Computed values

bare TiN(100) slab, one impact of a neutral 15 eV Ar atom, incidence angle 0°, b = 1.08 Å from the topmost N and b = 1.12 Å from Ti 0.2 Å below the top, T<sub>slab</sub> = 0 K, depth below the uppermost host atom, negative above
functional: r2SCAN molecular dynamics
remark: one trajectory, not a mean
distance from the projectile to the nearest atom at 1.3 fs: 4.09 Å
distance from the projectile to the nearest atom at 8.9 fs: 3.46 Å
distance from the projectile to the nearest atom at 16.6 fs: 2.86 Å
distance from the projectile to the nearest atom at 24.4 fs: 2.30 Å
distance from the projectile to the nearest atom at 33.3 fs: 1.92 Å
distance from the projectile to the nearest atom at 38 fs: 1.81 Å

pristine am-Al<sub>2</sub>O<sub>3</sub> surface, F atom (in F5W; bonded to W; one of 3 alike) of reacted WF6 (split into F5W (on Al and O) and F (on Al)), adsorption density 0.90 nm⁻²
functional: r2SCAN on r2SCAN+rVV10 geometries
remark: one small patch, and a learned potential made the glass; other products may be lower; less sure, as electrons probably drifted into a level that the hole pulls down
Bader charge on core-ionised F, counting the hole's positive charge: 0.07 e
Bader electrons gained by the adsorbate upon core-hole creation (overestimates the charge transfer): 0.31

tetragonal strontium titanium oxide, Ti-site Pt, charge -1, spin 1/2, about C1 symmetry, nucleus: O with 1 Ti at 1.92 Å, 1 Pt at 2.00 Å and 4 Sr at 2.62 to 2.90 Å, 2.0 Å from the atom with the most spin
functional: hybrid DFT (HSE06)
remark: some of the distortion may be the host's own
oxygen-17 hyperfine interaction tensor eigenvalue closest to zero: -10.5 MHz
¹⁷O HFC principal value A<sub>ii</sub> (second largest in magnitude): -10.6 MHz
¹⁷O principal hyperfine coupling constant (largest in magnitude): -16.0 MHz
core spin-polarisation contribution to A<sub>iso</sub>(¹⁷O): 0.88 MHz

bare Mo(110), band of the bend of CH bonded to two C and Mo (mixed with the bend of CH bonded to two C and two Mo; the 2nd highest in wavenumber of 6 such; one mode per cell) at the reacting site after the step aniline → NHPh* + H* (aniline dissociates at a bond to H), 1.1 nm² cell
functional: DFT (PBEsol)
remark: such values missed their lab check in r2SCAN+rVV10; the product may have lower forms
harmonic wavenumber: 1201 cm-1